Ga1 N1, Mn replacing Ga adjacent to the F interstitial, charge 0, spin 3/2, about Cs symmetry, nucleus: Ga with 4 N at 1.95 to 2.05 Å and 1 F at 2.04 Å, 3.15 Å from the atom with the most spin, mean of 2 alike by PBEsol on HSE06 geometries (remark: the isotropic part lacks core polarization) => isotropic hyperfine parameter a(⁶⁹Ga) 13.9 MHz, axial hyperfine coupling constant b of ⁶⁹Ga (with A∥ = a + 2b) 1.74 MHz